DFT results

We ran transition-state theory on rev-vdW-DF2//r2SCAN+rVV10 on the reaction SiH3(NSi2H6) → SiH2(NSi2H6)* + H* at a full inhibitor layer of (dimethylamino)trimethylsilane (bound by SiMe3(NMe2) → SiC5H14N* + ½ H2; 2.0 per nm²), less one molecule per cell, on bare tungsten(110) (cell footprint 1.48 nm², gas pressure set to 10 Pa) (remark: not checked against measurements; assumes that the H is carried off; with estimated vibrations) and found that its log10 of the net rate per site in s⁻¹, ignoring competing reactions (150 °C) is 4.4, its log10 of the net rate per site in s⁻¹, ignoring competing reactions (250 °C) is 4.3 and its log10 of the net rate per site in s⁻¹, ignoring competing reactions (350 °C) is 4.3.
When a Cr atom (in C5CrO5; bonded to 5 C, and to 3 Ru of the surface) of reacted Cr(CO)6 (split into C5CrO5 (on Ru) and CO (on Ru)) on Ru(0001), with a quarter layer of O in hcp hollows (2×2) (coverage 0.99 per nm²) is calculated with RPBE ΔSCF on r2SCAN+rVV10 geometries (remark: its lab check passed, but had no case like this; its calibration, in a metal, may not carry over; other products may be lower; less sure for a transition metal in a compound), the core-level Cr 2p3/2 binding energy (from the Fermi level, calibrated to one measured line) is 574.11 eV.
We ran scalar-relativistic LDA on an isolated pair of neutral Co and Zr atoms (lowest electronic state found, relative to the separate atoms) (remark: not checked against measurements) and found that its interaction energy (0.25 Å apart) is 10928.9 eV, its interaction energy (0.3 Å apart) is 7120.2 eV, its interaction energy (0.35 Å apart) is 4735.7 eV, its interaction energy (0.4 Å apart) is 3295.5 eV, its interaction energy (0.45 Å apart) is 2355.9 eV and its interaction energy (0.5 Å apart) is 1714.9 eV.
When As on Si's site next to P on Si's site in alpha-quartz SiO2 (P3221) (charge +1, spin 1/2, about C1 symmetry, nucleus: P with 4 O at 1.52 to 1.54 Å, part of the defect, 3.14 Å from the atom with the most spin) is calculated with DD-PBE0 on HSE06 geometries (remark: this charge is never the stable one), the net spin on the atom (in its Voronoi cell) is 0.006 electrons.
We ran PBEsol on gold cluster (n = 6) on a bare monoclinic-phase HfO<sub>2</sub>(-111) substrate (most stable structure located, not reacted with the substrate) (remark: the same calculation in r2SCAN+rVV10 missed its lab check; rests on an intact structure that is metastable against reacting with the surface) and found that its binding energy per atom against isolated adatoms (positive if bound) is 1.42 eV, its energy to detach one atom as an isolated adatom is 2.13 eV, its energy per atom relative to the bulk metal is 1.07 eV, its binding energy per atom against free atoms (positive if bound) is 2.67 eV, its energy to split into adsorbed clusters of 4 and 2 atoms is 0.91 eV and its energy to split into adsorbed clusters of 3 and 3 atoms is 2.29 eV.
We ran ωB97M(2)//PBE0-D3(BJ) on the gas-phase reaction ZnMe(OEt) → Zn(OEt) + Me (remark: the same calculation in ωB97M-V missed its lab check) and found that its bond dissociation enthalpy at 298 K is 321.1 kJ/mol.
When an In atom (with a share of the trapped electrons; neighbours O at 2.13, 2.16, 2.23 and 2.34 Å; nearest metal Ga at 2.55 Å; 1.88 Å from the defect) at an O vacancy (charge 0; the missing O was bonded to 1 In, 1 Ga and 2 Zn; nearest metals Ga at 1.7 Å, In at 1.9 Å, Zn at 2.4 Å, Zn at 2.9 Å and Zn at 2.9 Å) in amorphous phase of In-Ga-Zn-O with 3:1:2 cation stoichiometry is calculated with r2SCAN ΔSCF (remark: not checked against measurements; a learned potential made the glass; includes a lasting rearrangement of the glass), the core-level In 3d binding-energy shift (relative to its element's mean in the defect-free film) is 0.03 eV.
We ran G₀W₀@r2SCAN + r2SCAN relaxation energies on the As<sub>Hf</sub> defect in ordered Hf<sub>0.5</sub>Zr<sub>0.5</sub>O<sub>2</sub> (P-1, triclinic) (ordered alloy) (remark: the host's gap may be too narrow; not converged with the cell's size; not checked against measurements) and found that its transition level above valence band (+1/-1) is 2.37 eV.
We ran transition-state theory on r2SCAN+rVV10 on Mo(CO)6 adsorbed on a full inhibitor layer of 1,3-dimethylimidazol-2-ylidene (bound by IMe → C5H7N2* + ½ H2; 2.6 per nm²) on bare molybdenum(110) (1.54 nm² supercell) (remark: not checked against measurements; the adsorbed precursor has a lower state, perhaps behind a barrier; with estimated vibrations) and found that its Arrhenius activation energy of molecular desorption (250 °C) is 0.47 eV, its log10 of the prefactor of molecular desorption in s⁻¹ (250 °C) is 16.4, its log10 of the rate constant of molecular desorption in s⁻¹ (150 °C) is 10.8, its log10 of the rate constant of molecular desorption in s⁻¹ (250 °C) is 11.9 and its log10 of the rate constant of molecular desorption in s⁻¹ (350 °C) is 12.6.
We ran B2GP-PLYP-D3(BJ)//ωB97X-D3(BJ) on the vapor-phase elimination of atomic I from CaI<sub>2</sub> to give CaI (remark: not checked against measurements) and found that its bond dissociation energy at 0 K is 3.55 eV.
We ran r2SCAN+rVV10 on the reaction Ge-O + H2 → Ge-H + H-O of one molecule with one Ge-O bond in amorphous phase of GeO<sub>2</sub> (precursor state, intact molecule beside a representative 1.75 Å bond in a 132° Ge–O–Ge bridge, target Ge bound to 4 O, departing O to 2 Ge) (remark: a learned potential made the glass) and found that its Bader charge of the attacked Ge is 2.50 e, its Bader charge of the leaving O is -1.26 e, its Bader charge of the molecule's attacking H is -0.01 e and its Bader charge of the transferred H is 0.01 e.
When the gas-phase dissociative ionization e⁻ + RhCp(C2Me2) → RhCp + MeC≡CMe⁺ + 2 e⁻ (C2Me2: 2-butyne) is calculated with ωB97M-V//ωB97X-D3(BJ) (remark: not checked against measurements), the thermochemical threshold energy at 0 K is 11.52 eV.
When the Cl<sub>Si</sub> defect in c-Si (charge-state-specific ground-state geometry) is calculated with r²SCAN (remark: the spin is unsure; one charge would lose its carrier to a band), the transition level above valence band (+2/+1) is -0.08 eV, the pressure coefficient of the transition level's height above the valence band (+2/+1) is -4 meV/GPa and the pressure coefficient of the transition level's depth below the conduction band (+2/+1) is -13 meV/GPa.
When the reaction O-H* + HfCl4 → O-HfCl3* + HCl on amorphous InGaZnO<sub>4</sub> with 6.9 OH per 100 Å² of surface (1.16 nm² supercell) is calculated with optB88-vdW//r2SCAN+rVV10 (remark: not checked against measurements; one patch of a glass that a learned potential made; the slab has a lower form), the reaction energy (from the separated reactants to the adsorbed products) is -1.82 eV, the reaction energy (from the separated reactants to the separated products) is -1.34 eV and the desorption energy of the gaseous product is 0.49 eV.
We ran r2SCAN+rVV10 on wurtzite GaN with 16.7% Gd on the cation sublattice ((0001) film, -1% epitaxial strain, one Ga<sub>40</sub>Gd<sub>8</sub>N<sub>48</sub> SQS supercell) and found that its volume per cation site is 24.38 Å³, its c/a ratio is 1.630, its mean internal parameter u is 0.3779 and its mean in-plane stress (positive if tensile) is -3.4 GPa.
When a fully strained (unrelaxed in-plane) epitaxial V layer on Ir(110) is calculated with PBEsol (remark: the same calculation in r2SCAN+rVV10 missed its lab check on wetting; the program warned about an electronic state), the binding energy per atom of the first monolayer against free atoms (positive if bound) is 7.08 eV.
We ran HISS on F interstitial in amorphous In-Ga-Zn-O (In:Ga:Zn = 2:1:3) (mean over sites, Fermi level at the conduction band minimum, against ½F<sub>2</sub>) (remark: a learned potential made the glass; not checked against measurements) and found that its formation energy (charge -1) is -3.59 eV.
When Ni<sub>2</sub>Lu Laves phase (structure optimized with r2SCAN) is calculated with r2SCAN+SOC + Boltzmann transport with a constant mean free path (remark: not checked against measurements), the transverse orbital magnetoresistance Δρ/ρ (averaged over three axes, with field times mean free path at 100 T nm) is 1.7 %, the transverse orbital magnetoresistance Δρ/ρ (averaged over three axes, with field times mean free path at 1000 T nm) is 60 %, the longitudinal orbital magnetoresistance Δρ/ρ (averaged over three axes, with field times mean free path at 100 T nm) is 0.92 % and the longitudinal orbital magnetoresistance Δρ/ρ (averaged over three axes, with field times mean free path at 1000 T nm) is 21 %.
We ran rev-vdW-DF2//r2SCAN+rVV10 on the ligand transfer F* + Hhfac → hfac* + HF, which hands hfac to a top La atom (originally bonded to 9 F) on LaF3(0001) (1.33 nm² cell) (remark: r2SCAN+rVV10 missed its lab check on barriers; includes a rearrangement after desorption; the barrier may be largely the molecule's release from another site; the saddle may be that of another motion) and found that its overall barrier (largest rise from any state to a later one, desorption included) is 0.78 eV.
We ran r²SCAN on the (11-23) twin boundary of WC (WC structure) (remark: not checked against measurements) and found that its work of separation is 4.98 J/m².
When an intermediate in the gas-phase ligand-exchange reaction TiI₄ + Al(CH₃)₃ → Ti(CH₃)I₃ + Al(CH₃)₂I (singlet state, after bond formation but before bond cleavage) is calculated with ωB97M-V//ωB97X-D3(BJ) (remark: not checked against measurements), the enthalpy at 298 K relative to the separated reactants is -19.1 kJ/mol.
When a layer of N* adatoms on Si-terminated HfSi(210) (axis convention b < c < a) (surface cell area 1.07 nm²) is calculated with rev-vdW-DF2 (remark: not checked against measurements; the surface itself rearranges; may be far too high, as forms that rebuild the surface were set aside), the mean formation energy per adsorbate (15.9 per nm², against N2(g)) is -1.18 eV and the mean formation energy per adsorbate (16.8 per nm², against N2(g)) is -1.11 eV.
We ran r²SCAN on an O atom (bonded to 1 Ga and 3 Zn; 2.88 Å from the defect) at interstitial H (charge -1; as H on metal; nearest metals Zn at 1.6 Å, Zn at 1.8 Å, Zn at 2.6 Å, Ga at 2.9 Å and Zn at 3.2 Å) in amorphous Ga-Zn-O with Ga:Zn = 1:5 (remark: such values missed their lab check; a learned potential made the glass; usually not the lowest form at this charge) and found that its quadrupole coupling C_Q of ¹⁷O is -2.46 MHz and its field-gradient asymmetry η is 0.72.
When a Cl atom (bonded to Ti of the surface) of reacted HCl (split into Cl (on Ti) and H (on Ti)) on clean TiN(100) (adsorbed at a surface density of 0.86 × 10¹⁴ per cm²) is calculated with r2SCAN ΔSCF on r2SCAN+rVV10 geometries (remark: its lab check passed, but had no case like this; other products may be lower), the core-level Cl 2p3/2 binding energy (from the Fermi level, calibrated to one measured line) is 198.04 eV.
We ran transition-state theory with Eckart tunneling on ωB97M-V//ωB97X-D3(BJ) on the gas-phase oxidative addition Ru(cod)(CO)2 + NH3 → RuH(NH2)(cod)(CO)2 (cod: 1,5-cyclooctadiene) (remark: this method missed its lab check on rates; may be far slower at low pressure) and found that its log10 of the reaction probability per collision (100 °C, high-pressure limit) is -15.1, its log10 of the reaction probability per collision (200 °C, high-pressure limit) is -13.0, its log10 of the reaction probability per collision (300 °C, high-pressure limit) is -11.6 and its log10 of the reaction probability per collision (400 °C, high-pressure limit) is -10.6.
We ran r2SCAN ΔSCF on r2SCAN+rVV10 geometries on a C atom (bonded to 2 H, N and C) of intact adsorbed HNEtMe on clean NiAl(110) (adsorbed at a surface density of 1.08 × 10¹⁴ per cm²) (remark: not checked against measurements; the hole is probably overscreened in this small cell) and found that its core-level C 1s binding-energy shift (relative to C bonded to 2 H, N and C in gaseous HNEtMe, after adding the adsorbate-free surface's work function) is -0.43 eV and its final-state (screening) part of the C 1s shift (relative to C bonded to 2 H, N and C in gaseous HNEtMe, after adding the adsorbate-free surface's work function) is -2.17 eV.
When Sb on N's site in β-Si3N4 (P63/m) (on the N site with 3 Si neighbours at a mean 1.74 Å, net spin 1 μB at charge +1 and 0 μB at charge 0) is calculated with DD-r2SCAN (remark: it has rearranged away from the named sites; one charge is never the lowest (negative U); from an extrapolated curve; such barriers missed their lab check, and real ones can be far lower), the classical capture barrier from the configuration-coordinate curves (hole capture at charge 0) is 0.54 eV.
When ZrO<sub>2</sub>:La (tetragonal P42/nmc, 6.25 cat.% La, compensating V_O at 1.56% of O sites, dopants sequentially filling adjacent cation planes ⊥ polar-phase c axis) (Zr<sub>30</sub>La<sub>2</sub>O<sub>63</sub> supercell, cell shape and volume relaxed to zero stress) is calculated with PBEsol (remark: the same calculation in r2SCAN+rVV10 missed its lab check), the mean static permittivity (at fixed strain) is 43.2, the lowest principal static permittivity (at fixed strain) is 23.6, the middle principal static permittivity (at fixed strain) is 50.7 and the highest principal static permittivity (at fixed strain) is 55.2.
We ran scalar-relativistic LDA on an isolated pair of neutral Li and K atoms (lowest electronic state found, head-on collision, by centre-of-mass energy) (remark: not checked against measurements) and found that its distance of closest approach (at 1 eV) is 1.943 Å, its distance of closest approach (at 3 eV) is 1.591 Å, its distance of closest approach (at 10 eV) is 1.240 Å, its distance of closest approach (at 30 eV) is 0.954 Å, its distance of closest approach (at 100 eV) is 0.634 Å and its distance of closest approach (at 300 eV) is 0.4164 Å.
We ran ωB97M-V//ωB97X-D3(BJ) on removal of one neutral NO fragment from the free Ir(CO)<sub>3</sub>(NO)⁻ ion to leave Ir(CO)<sub>3</sub>⁻ (remark: not checked against measurements) and found that its dissociation energy at 0 K is 0.76 eV.
When interstitial Si near the interface of SiO2 on Si3N4 (6.6 Å into the amorphous Si3N4 from interface 2, bonded to 4 N at charge +4, bonded to 1 H + 2 N + 1 Si at charge -2) is calculated with HSE06 (remark: one site in one model; this method missed its lab check), the isotropic Si-29 hyperfine coupling of the atom with the most spin (charge state -1) is -421.3 MHz.
When rutile TiO<sub>2</sub> with 2 Al_Ti and 1 V_O per 16-f.u. cell (most stable of the configurations considered, (001) layer coherent with RuO<sub>2</sub>, sp. gr. Cm, a ≤ b (ideal rutile axes), single domain at 0 K, cell shape and volume fixed) is calculated with PBEsol (remark: the same calculation in r2SCAN+rVV10 missed its lab check; the rutile cell can't hold a distortion that may lower it; functionals disagree on whether it's polar; the cell is polar, so this may be a frozen ferroelectric's response; undoped rutile TiO2 comes out much too soft), the permittivity between fields of ±1 MV/cm (normal to the film) is 246, the polarization induced by 1 MV/cm (normal to the film, in the stiffer sense) is 20.09 μC/cm² and the energy density stored at 1 MV/cm (normal to the film, in the stiffer sense) is 6.45 J/cm³.